DFT results

1. cubic Sc$_2$O$_3$ in Ia$\bar{3}$, Zr substitutional on Sc (Zr$_\text{Sc}$), charge +1, on the Sc site with 6 O at 2.08 to 2.16 Å, atom: Sc with 6 O at 2.08 to 2.16 Å, 3.3 Å from the defect: DFT (r2SCAN) net Bader charge on Sc in the ground state 2.08 e, Sc Bader charge variation ΔQ with respect to the perfect lattice 0.00 e